Simulation summary

| compound | space group | functional | remark | result |
|---|---|---|---|---|
| HfFeRuGe | F-43m | r2SCAN meta-GGA | - | maximum phonon wavenumber 285 1/cm; maximum longitudinal phonon frequency at the Gamma point 275 1/cm; centroid of the phonon DOS 188 1/cm; Debye temperature from the mean phonon frequency 361 K; largest phonon band gap 0 1/cm; zero-point energy (ZPE) 35.0 meV/atom |
| BaBr2F8 | I-4 | r2SCAN meta-GGA | - | maximum phonon wavenumber 576 1/cm; maximum longitudinal phonon frequency at the Gamma point 576 1/cm; centroid of the phonon DOS 223 1/cm; Debye temperature from the mean phonon frequency 428 K; largest phonon band gap 84 1/cm; zero-point energy (ZPE) 41.5 meV/atom |
| Rb2SnCl6 | Fm-3m | r2SCAN+rVV10 | - | maximum phonon wavenumber 338 1/cm; maximum longitudinal phonon frequency at the Gamma point 334 1/cm; centroid of the phonon DOS 141 1/cm; Debye temperature from the mean phonon frequency 271 K; largest phonon band gap 59 1/cm; zero-point energy (ZPE) 26.3 meV/atom |
| SrO2 | C2/c | r2SCAN meta-GGA | - | maximum phonon wavenumber 882 1/cm; centroid of the phonon DOS 290 1/cm; Debye temperature from the mean phonon frequency 557 K; largest phonon band gap 466 1/cm; zero-point energy (ZPE) 54.0 meV/atom; constant-volume specific heat (Cv, 298 K) 0.521 J/(g K) |
| BPSe4 | I222 | r2SCAN+rVV10 | - | maximum phonon wavenumber 661 1/cm; maximum longitudinal phonon frequency at the Gamma point 661 1/cm; centroid of the phonon DOS 252 1/cm; Debye temperature from the mean phonon frequency 484 K; largest phonon band gap 134 1/cm; zero-point energy (ZPE) 46.9 meV/atom |
| Bi10Mo3O24 | C2 | r2SCAN meta-GGA | - | maximum phonon wavenumber 907 1/cm; centroid of the phonon DOS 298 1/cm; Debye temperature from the mean phonon frequency 573 K; largest phonon band gap 115 1/cm; zero-point energy (ZPE) 55.5 meV/atom; constant-volume specific heat (Cv, 298 K) 0.271 J/(g K) |
| Ba4LuRe2O12 | R-3m | r2SCAN meta-GGA | may be too low, without LO-TO splitting | maximum phonon wavenumber 835 1/cm |
| Bi(SO4)F | C2/m | r2SCAN meta-GGA | - | maximum phonon wavenumber 1291 1/cm; maximum longitudinal phonon frequency at the Gamma point 1291 1/cm; centroid of the phonon DOS 422 1/cm; Debye temperature from the mean phonon frequency 810 K; largest phonon band gap 297 1/cm; zero-point energy (ZPE) 78.5 meV/atom |